Computed values

Formula  Symmetry  Method  Result  observed
diamond cubic Si  -  r2SCAN meta-GGA  shear modulus 69 GPa; tensile modulus 166 GPa  shear modulus = 65.97 GPa (298 K), Young's modulus = 179 GPa (diamond cubic, 298 K)
YPtRh2O6  Cmmm  r2SCAN meta-GGA  volume per atom 11.7 Å³ per atom  -